[r2SCAN+rVV10 on rescaled rev-vdW-DF2 geometries] Br in place of one Si atom 5.1 Å below the Si-terminated C49-TiSi2(021) surface, axes a < c < b (remark: the same calculation in rev-vdW-DF2 missed its lab check on pure metals; the real surface would probably be partly covered by its own adatoms): reaction energy for substituting Br for Si, consuming HBr(g) and yielding ½ H2(g) and Si(s) = 2.93 eV
[BEEF-vdW on rescaled rev-vdW-DF2 geometries] single Nb dopant replacing a host atom 2.1 Å under the Ru(0001) surface (remark: the same calculation in rev-vdW-DF2 missed its lab check on pure metals): substitutional formation energy E_form (Nb supplied by solid niobium, Ru removed to solid ruthenium) = -1.01 eV, energy of segregation from the corresponding site 4.2 Å deep to this site (negative if favorable) = -0.48 eV